Computed values

Ta4Mo (R-3m); MACE-MPA-0 (machine-learned potential); bulk modulus B 224 GPa
NbZn2Al (P4/mmm); PET-OMAD-S (machine-learned potential); bulk modulus B 124 GPa
Mg2SiTe4 (I-42m); vdW-DF; bulk modulus B 24 GPa
SrPt2Cu3 (P6/mmm); SevenNet-l3i5 (machine-learned potential); bulk modulus B 111 GPa
As4Se5 (P21/m); rVV10; bulk modulus B 19 GPa
SrMgRh2N2 (P4/mmm); r2SCAN; bulk modulus B 111 GPa
ScTiMn4 (F-43m); SevenNet-0 (machine-learned potential); bulk modulus B 183 GPa
LuRuIrGa2 (I-4m2); HSE06; bulk modulus B 139 GPa
HfSiGe2O8 (Pmmm); PET-MAD-S 1.6 (machine-learned potential); bulk modulus B 244 GPa
ordered Ga0.6Al0.4P0.4Sb0.6 (R3m); PBEsol; bulk modulus B 62 GPa
Sr2HgO2Br2 (C2/m); PBEsol; bulk modulus B 44 GPa
Pt5AlGe (P4/mmm); HSE06; bulk modulus B 225 GPa
BeZnTe2 (Pmn21); PBEsol; bulk modulus B 55 GPa
InP (Cmc21); PBEsol; bulk modulus B 67 GPa; vs measured: InP (cubic, F-43m): bulk modulus 71 GPa
SnGePb (P3m1); r2SCAN; bulk modulus B 42 GPa
Hg2Zn5S5Te2 (R3m); PBEsol; bulk modulus B 61 GPa